Computed values

| Compound | Symmetry | System | Theory | Result |
|---|---|---|---|---|
| CoGeTiZr | Pmc2$_{1}$ | - | PET-OMat-S (machine-learned potential) | volume 16.4 Å³/atom |
| Fe2Co5Ge | Pbam | Sb substituting for Ge, 1 in 4 | LDA | density of states within about 0.4 eV of the Fermi level 1.037 states/eV per atom; spin polarisation near the Fermi level -36.28 %; net spin moment of the cell 45.96 μB; largest spin moment on one atom 2.622 μB |